DFT results

the loss of one H atom from adsorbed Mo(CH2CHCHCH2)3 to the Mo(110) surface, leaving Mo(CH2CHCHCH2)2(CH2CHCCH2)* and H* was studied in r2SCAN+rVV10//rev-vdW-DF2 (remark: the same calculation in rev-vdW-DF2 missed its lab check), where its activation barrier from the adsorbed reactant equals 0.53 eV and its energy of the transition state relative to the gas-phase reactant equals -6.41 eV.

the reaction Ru(dmbd)(CO)2* → Ru(dmbd)(CO)* + CO* on Ru(10-11) (dmbd: 2,3-dimethylbutadiene) was studied in r2SCAN+rVV10//rev-vdW-DF2 (remark: the same calculation in rev-vdW-DF2 missed its lab check), where its activation barrier from the adsorbed reactant equals 0.33 eV.

the reaction CH3NHCH* → CH3NHC* + H* on Si-terminated CoSi2(111) was studied in RPBE//rev-vdW-DF2, where its activation barrier from the adsorbed reactant equals 0.81 eV.

SiHOC(CF3)(CHC(CF3)(O))(ads) → SiOC(CF3)(CHC(CF3)(O))(ads) + H(ads) on Rh(111) was studied in optB88-vdW//rev-vdW-DF2 (remark: the same calculation in rev-vdW-DF2 missed its lab check), where its activation barrier from the adsorbed reactant equals 0.23 eV.

the reaction CH3C(C)CH* → CH3CC* + CH* on Al/Sc-terminated Al3Sc(111) was studied in rev-vdW-DF2 (remark: this method missed its lab check), where its activation barrier from the adsorbed reactant equals 1.28 eV.

the decomposition of adsorbed SiCl to Cl and Si adatoms over silicon-terminated PtSi(011) (lattice constants ordered b < a < c) was studied in RPBE//rev-vdW-DF2, where its activation barrier from the adsorbed reactant equals 0.45 eV.

Within optB88-vdW//rev-vdW-DF2, the reaction Ru(chd)* → Ru* + chd* on Al-terminated RuAl(100) (chd: 1,3-cyclohexadiene) (remark: the same calculation in rev-vdW-DF2 missed its lab check; only an estimate, as no saddle converged) is found to have an activation barrier from the adsorbed reactant of 1.58 eV.

the reaction Ta(N(CH3)2)3(NH2)* → Ta(N(CH3)2)2(NH2)* + N(CH3)2* on N-terminated ε-TaN(10-11) was studied in optB88-vdW//rev-vdW-DF2 (remark: the same calculation in rev-vdW-DF2 missed its lab check), where its activation barrier from the adsorbed reactant equals 0.58 eV.

I atom transfer from adsorbed SiH2I2 to the Si-terminated TaSi2(10-12) surface, leaving SiH2I* was studied in rev-vdW-DF2 (remark: this method missed its lab check; it probably has a faster way to split), where its activation barrier from the adsorbed reactant equals 0.14 eV and its energy of the transition state relative to the gas-phase reactant equals -1.02 eV.

the reaction HCO* → CO* + H* on Ru/Si-terminated CsCl-type RuSi(110) was studied in rev-vdW-DF2 (remark: this method missed its lab check; the saddle is mainly another motion than the bond's breaking), where its activation barrier from the adsorbed reactant equals 0.40 eV.

Within rev-vdW-DF2, decomposition of surface-bound cyclo[CH(SiI)CHCHCHCH] to surface cyclopentadienyl and surface SiI on NbSi2(10-12) terminated by Si (remark: this method missed its lab check; the barrier may be too low, as DFT didn't follow the whole path) is found to have an activation barrier from the adsorbed reactant of 0.52 eV.

Within rev-vdW-DF2, the reaction Ti(CH3CH(CH3)O)N* → Ti(CH3CH(CH3)O)* + N* on N/Ti-terminated TiN(100) (remark: this method missed its lab check) is found to have an activation barrier from the adsorbed reactant of 3.26 eV.

Br atom transfer from adsorbed AlH3Br to the Al-terminated Al3Ta(110) surface, leaving AlH3* was studied in optB88-vdW//rev-vdW-DF2 (remark: the same calculation in rev-vdW-DF2 missed its lab check), where its activation barrier from the adsorbed reactant equals 0.11 eV.

Within r2SCAN+rVV10//rev-vdW-DF2, the elementary step AlCl4* → AlCl3* + Cl* at the Al/Co-terminated (110) surface of CoAl (remark: the same calculation in rev-vdW-DF2 missed its lab check; a bond is so stretched that an adsorbate may be little more than its pieces; the barrier may be too low, as DFT didn't follow the whole path; the slab's lower magnetic state isn't used) is found to have an activation barrier from the adsorbed reactant of 0.24 eV.

the reaction Al(CH3CH(CH2)CH3)(Cp)* → Al(CH3CH(CH2)CH3)* + (Cp)* on Al-terminated Al3Ti(110) was studied in optB88-vdW//rev-vdW-DF2 (remark: the same calculation in rev-vdW-DF2 missed its lab check; the saddle has no imaginary mode on a rigid slab), where its activation barrier from the adsorbed reactant equals 0.21 eV.

Within RPBE//rev-vdW-DF2, cleavage of chlorine from surface-bound WOCl3, with WOCl2 and Cl both staying adsorbed, on tetragonal WSi2(112) terminated by silicon (remark: the surface itself rearranges) is found to have an activation barrier from the adsorbed reactant of 0.05 eV.

SiCl2OC(CH3)(CHC(CH3)(O))_ad → acac_ad + SiCl2_ad on NiSi2(111) (Si termination) (acac: acetylacetonate) was studied in r2SCAN+rVV10//rev-vdW-DF2 (remark: the same calculation in rev-vdW-DF2 missed its lab check), where its activation barrier from the adsorbed reactant equals 1.76 eV.

the reaction Ir(acac)* → Ir* + acac* on Ir(111) (acac: acetylacetonate) was studied in r2SCAN+rVV10//rev-vdW-DF2 (remark: the same calculation in rev-vdW-DF2 missed its lab check), where its activation barrier from the adsorbed reactant equals 1.30 eV.

Within optB88-vdW//rev-vdW-DF2, cyclo[CH2CH2CH2CH2CH2CH]_ads → cyclo[CH2CH2CH2CH2CHCH]_ads + H_ads at the cobalt (0001) surface (remark: the same calculation in rev-vdW-DF2 missed its lab check) is found to have an activation barrier from the adsorbed reactant of 0.40 eV.

Within rev-vdW-DF2, the reaction Mo((CH3)3CN)* → Mo* + (CH3)3CN* on Si-terminated tetragonal MoSi2(112) (remark: this method missed its lab check; a much lower path may exist) is found to have an activation barrier from the adsorbed reactant of 1.64 eV.

Within optB88-vdW//rev-vdW-DF2, the reaction H2O* → OH* + H* on Al/Ir-terminated IrAl(110) (remark: the same calculation in rev-vdW-DF2 missed its lab check) is found to have an activation barrier from the adsorbed reactant of 0.48 eV and an energy of the transition state relative to the gas-phase reactant of -0.14 eV.

CH3C(C)(CH3)NH2* → CH3C(C)CH3* + NH2* on Ni(111) was studied in optB88-vdW//rev-vdW-DF2 (remark: the same calculation in rev-vdW-DF2 missed its lab check), where its activation barrier from the adsorbed reactant equals 1.06 eV.

Within RPBE//rev-vdW-DF2, *SiCl2OCH(CH2N(CH3)2)(CH3) → *SiClOCH(CH2N(CH3)2)(CH3) + *Cl on δ-Ni2Si(100) (Ni-term., b < a < c) is found to have an activation barrier from the adsorbed reactant of 0.23 eV.

Within optB88-vdW//rev-vdW-DF2, the reaction cyclo[CH2CH2CH2CHCH]* → cyclo[CH2CH2CHCHCH]* + H* on Si-terminated C49-TiSi2(021) (axes a < c < b) (remark: the same calculation in rev-vdW-DF2 missed its lab check) is found to have an activation barrier from the adsorbed reactant of 1.26 eV and an energy of the transition state relative to the gas-phase reactant of 0.03 eV.

decomposition of adsorbed CH3CH(CH3)NC(CH3)NC(CH)CH3 to adsorbed CH3CH(CH3)NCCH3 and adsorbed CH3C(CH)N on Al/Ni-terminated NiAl(110) was studied in r2SCAN+rVV10//rev-vdW-DF2 (remark: the same calculation in rev-vdW-DF2 missed its lab check), where its activation barrier from the adsorbed reactant equals 1.05 eV.

the reaction cyclo[C(CH2CH3)CH2CH2CH2CH]* → cyclo[C(CH2CH3)CH2CH2CHCH]* + H* on Ni/Si-terminated NiSi(010) (axes b < a < c) was studied in r2SCAN+rVV10//rev-vdW-DF2 (remark: the same calculation in rev-vdW-DF2 missed its lab check), where its activation barrier from the adsorbed reactant equals 1.31 eV and its energy of the transition state relative to the gas-phase reactant equals -0.96 eV.

SiFCH3* dissociation to SiCH3* + F* on Si-terminated IrSi(011) (cell axes ordered b < a < c) was studied in rev-vdW-DF2 (remark: this method missed its lab check), where its activation barrier from the adsorbed reactant equals 0.49 eV.

Within rev-vdW-DF2, the reaction Mo((CH3)3CN)(N(CH3)2)2* → Mo(N(CH3)2)2* + (CH3)3CN* on Mo/N-terminated β-Mo2N(001) (remark: this method missed its lab check; the program warned about an electronic state; the barrier may be too low, as DFT didn't follow the whole path) is found to have an activation barrier from the adsorbed reactant of 1.03 eV.

Within RPBE//rev-vdW-DF2, the loss of one Cl atom from adsorbed AlCl3 to the Cu(111) surface, leaving AlCl2* and Cl* is found to have an activation barrier from the adsorbed reactant of 0.20 eV and an energy of the transition state relative to the gas-phase reactant of -0.06 eV.

Within r2SCAN+rVV10//rev-vdW-DF2, the reaction Ti(N(CH3)2)3(Cp)* → Ti(CH3NCH2)(N(CH3)2)2(Cp)* + H* on Al-terminated γ-TiAl(110) (remark: the same calculation in rev-vdW-DF2 missed its lab check; the slab's lower magnetic state isn't used) is found to have an activation barrier from the adsorbed reactant of 1.09 eV and an energy of the transition state relative to the gas-phase reactant of -0.06 eV.

Within optB88-vdW//rev-vdW-DF2, the transfer of one CH3CH(CH2)CH3 ligand from adsorbed Rh(CH3CH(CH2)CH3)F3 onto the Al/Rh-terminated RhAl(110) surface to leave adsorbed RhF3 (remark: the same calculation in rev-vdW-DF2 missed its lab check; an earlier saddle may be higher; the top lies below the separated reactants or products) is found to have an activation barrier from the adsorbed reactant of 1.18 eV.

Within RPBE//rev-vdW-DF2, F atom transfer from adsorbed SiF3CH3 to the Si-terminated Mo3Si(110) surface, leaving SiF2CH3* (remark: the reactant is unbound in this method, so this means little) is found to have an activation barrier from the adsorbed reactant of 1.12 eV.